* AgBaFSe (P4/nmm, #129): r2SCAN E$_{form}$ -2.28 eV atom⁻¹
* Al$_{2}$As$_{10}$Au$_{3}$GaLi$_{10}$Zn$_{4}$ (C222, #21): HSE06 E$_{form}$ -0.56 eV atom⁻¹
* IrO$_{6}$Sr$_{3}$ (P2$_{1}$/c, #14): r2SCAN E$_{form}$ -2.29 eV atom⁻¹
* F$_{5}$LiMnNa$_{2}$ (Ima2, #46): r²SCAN+U E$_{form}$ -2.97 eV atom⁻¹
* Ba$_{4}$Sn (P4/nbm, #125): r2SCAN E$_{form}$ -0.36 eV atom⁻¹
* LaMg$_{3}$S$_{6}$Sb$_{5}$Se$_{6}$ (Cm, #8): r²SCANh E$_{form}$ -0.92 eV atom⁻¹
* Pd3P4S2 (Pbca): HSE06+D3 E$_{form}$ -0.56 eV atom⁻¹
* Ge$_{2}$MoV$_{5}$ (P$\bar{4}$m2, #115): r2SCAN E$_{form}$ -0.38 eV atom⁻¹
* Ag$_{2}$Au$_{3}$Rb (Cmmm, #65): r2SCAN E$_{form}$ -0.16 eV atom⁻¹
* Cu$_{3}$O$_{6}$Y (C2/c, #15): r²SCAN+U E$_{form}$ -1.34 eV atom⁻¹
* PtSbAs (P213): r²SCAN+rVV10 E$_{form}$ -0.55 eV atom⁻¹
* O$_{9}$Ta$_{2}$V$_{4}$ (C2/c, #15): r²SCAN+U E$_{form}$ -2.65 eV atom⁻¹
* AuCdGe$_{8}$O$_{42}$Si$_{3}$Tb$_{11}$ (C2/m, #12): r2SCAN E$_{form}$ -2.78 eV atom⁻¹
* C$_{2}$NO$_{2}$Sc$_{6}$ (C2/m, #12): r2SCAN E$_{form}$ -1.92 eV atom⁻¹
* AsK$_{2}$NaS$_{3}$Se (Cm, #8): r2SCAN E$_{form}$ -0.98 eV atom⁻¹
* AsBGa$_{2}$S$_{2}$ (P3m1, #156): r²SCAN+rVV10 E$_{form}$ -0.52 eV atom⁻¹